Simulation summary

* PbSnSSe [R3m], (11-20) facet, 6.4 Å thick film: DFT-PBE mean distance to the closest neighbouring atom 2.652 angstrom, height difference between the highest and lowest nuclei in the film 4.184 angstrom, shortest interatomic distance d_min 2.537 angstrom
* Pt2NiCuAl5 [P3m1], (11-20) facet, 8.1 Å thick film: DFT-PBEsol mean distance to the closest neighbouring atom 2.428 angstrom, height difference between the highest and lowest nuclei in the film 6.420 angstrom, shortest interatomic distance d_min 2.374 angstrom
* ordered Cd0.8Zn0.2S0.6Se0.4 [Imm2], (1 0 0) facet, 8.2 Å thick film: DFT-PBEsol mean distance to the closest neighbouring atom 2.430 angstrom, height difference between the highest and lowest nuclei in the film 6.971 angstrom, shortest interatomic distance d_min 2.260 angstrom
* In3GaAlP5 [R3m], (11-20) surface, 4.0 Å film: DFT-r2SCAN mean distance to the closest neighbouring atom 2.370 angstrom, height difference between the highest and lowest nuclei in the film 2.665 angstrom, shortest interatomic distance d_min 2.282 angstrom
* B1 potassium fluoride, (0 0 1) facet, 5.4 Å thick film: DFT-PBE mean distance to the closest neighbouring atom 2.657 angstrom, height difference between the highest and lowest nuclei in the film 2.698 angstrom, shortest interatomic distance d_min 2.657 angstrom
* BiSbSeTe2 [P21/m], sheet, 3 layers: PBE+D3(BJ) mean distance to the closest neighbouring atom 2.899 angstrom, distance between the outermost atomic planes 27.27 angstrom, mean layer spacing 9.863 angstrom
* LiFeN [P63mc], (11-20) facet, 7.3 Å thick film: DFT-PBEsol (remark: doubtful) mean distance to the closest neighbouring atom 1.850 angstrom, height difference between the highest and lowest nuclei in the film 6.167 angstrom, shortest interatomic distance d_min 1.713 angstrom
* beta-cesium chloride, (0 0 1) facet, 14.2 Å thick film: DFT-PBE mean distance to the closest neighbouring atom 3.497 angstrom, height difference between the highest and lowest nuclei in the film 10.57 angstrom, shortest interatomic distance d_min 3.494 angstrom
* In2AlSb2As [P3m1], (11-20) surface, 8.9 Å film: DFT-PBEsol mean distance to the closest neighbouring atom 2.633 angstrom, height difference between the highest and lowest nuclei in the film 7.655 angstrom, shortest interatomic distance d_min 2.425 angstrom
* Ni2Al5 [C2/m], (1 0 0) facet, 8.9 Å thick film: DFT-PBEsol mean distance to the closest neighbouring atom 2.426 angstrom, height difference between the highest and lowest nuclei in the film 7.779 angstrom, shortest interatomic distance d_min 2.360 angstrom
* galena (lead sulfide), (0 0 1) facet, 11.8 Å thick film: DFT-PBEsol mean distance to the closest neighbouring atom 2.738 angstrom, height difference between the highest and lowest nuclei in the film 8.728 angstrom, shortest interatomic distance d_min 2.729 angstrom
* Ag (silver), (10-10) film, t ≈ 7 Å, outermost Ag atoms replaced with In: DFT-PBEsol mean distance to the closest neighbouring atom 2.838 angstrom, distance between the outermost atomic planes 6.717 angstrom, substituent–host NN distance in the slab 2.892 angstrom
* TiAg [P4/nmm], (100) surface, 5.7 Å film: DFT (LDA) mean distance to the closest neighbouring atom 2.679 angstrom, height difference between the highest and lowest nuclei in the film 4.200 angstrom, shortest interatomic distance d_min 2.596 angstrom
* Ga2AlP2As [Cm], (010) surface, 5.9 Å film: DFT-PBEsol mean distance to the closest neighbouring atom 2.356 angstrom, height difference between the highest and lowest nuclei in the film 4.473 angstrom, shortest interatomic distance d_min 2.320 angstrom
* NbWO4 [P-421m], (100) surface, 9.9 Å film: DFT-PBEsol mean distance to the closest neighbouring atom 1.939 angstrom, height difference between the highest and lowest nuclei in the film 10.02 angstrom, shortest interatomic distance d_min 1.873 angstrom
* Mo2SeTe3 [Pm], sheet, 1 layer: PBE+D3(BJ) mean distance to the closest neighbouring atom 2.659 angstrom, distance between the outermost atomic planes 10.47 angstrom, cell length a 3.396 angstrom, unit cell dimension b 6.218 angstrom